Calculated properties

compound, system, functional, remark, lower limit of log10 of the uptake rate on Mo(110) over that on hydroxylated cristobalite (250 °C), upper limit of log10 of the uptake rate on Mo(110) over that on hydroxylated cristobalite (250 °C)
bare Mo(110) versus α-cristobalite SiO2(101) with 4.9 single silanols per nm², "initial uptake of MoOCl4 with no inhibitor, precursor at 10 Pa", transition-state theory on r2SCAN+rVV10 (no better than guessing on published processes), "this method missed its lab check on sticking probabilities; first steps on ideal surfaces, not a film's selectivity; the limits are for a further step that takes 1 s or no time; this approach missed its lab check on selectivity; uptake on Mo(110) may be too high; uptake on hydroxylated cristobalite may be too low", 1.5, 2.7